Calculated properties

zirconium carbide (Fm-3m, #225), Co(C); RPBE on r2SCAN geometries (remark: not checked against measurements); solution energy of Co relative to bulk Co and diamond: 4.32 eV
acid hydrolysis of the Si–O bond in the SiO2 cluster model Si(OH)2F-OSi(OH)3 by aqueous H3O⁺, microsolvated by 4 extra waters, 1 mol/L etchant, associative route; ωB97M-V/C-PCM//B3LYP-D4 (remark: this method missed its lab check; probably too high, as the hydronium must stay beside the bond); relative Gibbs energy of the pre-reactive complex (25 °C, separated reactants as zero): 16.5 kJ mol⁻¹; ΔG‡(TS1) vs. separated reactants (Si–O formation, 25 °C): 49.7 kJ mol⁻¹; free energy of intermediate 2 (an adduct) with respect to the isolated reactants at 25 °C: 61.1 kJ mol⁻¹; Gibbs energy ΔG of transition state 3 (hydrogen transfer step) with respect to infinitely separated reactants at 25 °C: 76.1 kJ mol⁻¹; ΔG(separated reactants → adduct IM3) at 25 °C: 69.7 kJ mol⁻¹; free energy of the Si–O bond-breaking transition state TS4 relative to the isolated reactants at 25 °C: 69.8 kJ mol⁻¹